DFT results

Compound	Symmetry	System	Functional	Remark	Formation energy [eV]
Zn₅Hg₃S₈	Pm	neutral Hg vacancy (site 1 of 3), relative to the pure elements, supercell of 32 atoms	r2SCAN+D3(BJ)	doubtful: it includes the strain energy of another functional's geometry	2.85
HgCd₄Te₅	I4̄m2	neutral Hg-on-Cd antisite defect (site 1 of 2), relative to the pure elements, supercell of 30 atoms	PET-OMAD-S+D3(BJ) (machine-learned potential)	-	0.48
PdTi₂Si₂	P4/mbm	neutral Si vacancy, relative to the pure elements, supercell of 30 atoms	PET-OMat-S (machine-learned potential)	-	2.31
AlB₆N₇	C2	neutral N vacancy (site 3 of 4), relative to the pure elements, supercell of 56 atoms	DFT-PBEsol	-	7.37